| compound | space group | system | functional | remark | result |
|---|---|---|---|---|---|
| LiLaNiSn | F-43m | - | BEEF-vdW | - | V/N 20.0 Å³/atom |
| (010)-oriented Y₂CoSi₂ surface | C2/m | 4.1 Å film | PBEsol+DMFT | - | largest lasting magnetic moment of any d shell in the paramagnetic regime 0.321 Bohr magnetons; largest instantaneous d-electron local moment 1.439 Bohr magnetons; quasiparticle mass enhancement 1.164 |
| Fe₇PdB₄ | Immm | close pair | r2SCAN meta-GGA | - | density of states N(E) averaged over approximately EF ± 0.4 eV 0.460 states/eV per atom; spin polarization near EF -44.49 %; total magnetic moment per cell 33.33 Bohr magnetons; maximum site-projected spin moment 2.707 Bohr magnetons; E(pair) − E(isolated defects) 0.106 eV |
| TiV₄Pt₅ | P4/mmm | - | r2SCAN+SOC | - | density of states N(E) averaged over approximately EF ± 0.2 eV 0.701 states/eV per atom |
| MgSeO4 | I-4 | (100) surface, 10.8 Å film | HSE06 hybrid DFT | - | CBM depth below vacuum 4.36 eV |
| Pt3Cu | - | (110) film, about 10 Å thick ({100} on the underlying cubic axes), with Pd for the outermost Pt | HSE06 hybrid DFT | - | WF 5.02 eV |
| SrZrPt2 | - | (110) film, about 10 Å thick (on the ordered crystal's own axes), with Ba for the outermost Sr | DFT (PBEsol) | - | density of states N(E) averaged over approximately EF ± 0.2 eV 0.573 states/eV per atom |
| (101̄1)-oriented CsNa₂Bi surface | P3̄m1 | 8.9 Å film | DFT-LDA | doubtful: it includes the strain energy of another functional's geometry | specific surface energy 0.35 J m-2 |
| SrMg₂AuGa | I4mm | Zn(Mg), 1 in 10 | r2SCAN meta-GGA | - | lattice parameter c 11.86 Å; average bond length at the dopant site (8 nearest neighbors) 2.914 Å; relative variation of the volume per atom -1.592 % |
| LaRhPtAl2 | P4/nmm | - | r2SCAN meta-GGA | - | V/N 19.1 Å³/atom |
| MnIr₂Al₄ | - | (0001) slab, about 13 Å thick (on the ordered crystal's own axes), with Sn for the outermost Al | HSE03 | doubtful | WF 4.48 eV |
| WIr₂Al | P4/mmm | - | DFT-LDA | - | V/N 13.9 Å³/atom |
| Al₃Ga₃N₂P₃As | Cm | - | r2SCAN0 | doubtful: it includes the strain energy of another functional's geometry | mixing energy relative to Ga₆N₂P₃As and Al₆N₂P₃As in the Cm structure 7.685 meV per atom |
| Mn₂Pd₄SnSb | R3̄m | Cr(Mn), 1 in 8 | SevenNet-l3i5 (machine-learned potential) | - | energy of substitution 0.38 eV |
| Pt2Cu | I4/mmm | - | HSE12 | - | density of states N(E) averaged over approximately EF ± 0.2 eV 0.545 states/eV per atom; mean carrier speed at the Fermi energy 6.781 10⁵ m/s |
| LuScNb₂O₈ | P2 | - | DFT (PBEsol) | - | V/N 11.9 Å³/atom |
| TiS₂I₂ | - | Hf(Ti) in a sheet, 1 in 8 | r2SCAN+D3(BJ) | - | CBM depth below vacuum 5.05 eV |
| Y2IrRh3Ge4 | C222 | Si substituting for Ge (next to 1 Ge and 4 Rh), 1 in 12 | HSE12s | - | density of states N(E) averaged over approximately EF ± 0.4 eV 0.312 states/eV per atom |
| (100)-oriented CaLa₂Ni₂ surface | Cmmm | 8.3 Å film | HSE06 hybrid DFT | - | WF 2.30 eV |
| SrMoGeO5 | C2/c | neutral Ge vacancy, 32-atom cell | r2SCAN+D3(BJ) | doubtful: the moment doesn't fit the electron count, so bands are partly filled on this k-mesh | total magnetic moment per cell 1.333 Bohr magnetons; maximum site-projected spin moment 0.339 Bohr magnetons |
| SrSi2-type barium disilicide | - | V(Ba)⁰, 48-atom cell, Ba-rich | rev-vdW-DF2 | doubtful: it includes the strain energy of another functional's geometry | defect formation energy 3.09 eV |
| CaMg₂LaAg₄ | R3̄m | V(Ca)⁰, 32-atom cell | r2SCAN meta-GGA | - | density of states N(E) averaged over approximately EF ± 0.4 eV 0.548 states/eV per atom |
| (101)-oriented MnCo₃Al₂ surface | P4/mmm | 5.4 Å film | HSE06 hybrid DFT | - | density of states N(E) averaged over approximately EF ± 0.2 eV 0.272 states/eV per atom; spin polarization near EF 4.53 %; maximum site-projected spin moment 3.808 Bohr magnetons |
| Ta3Nb2C5 | Immm | - | DFT-LDA | - | density of states N(E) averaged over approximately EF ± 0.2 eV 0.332 states/eV per atom |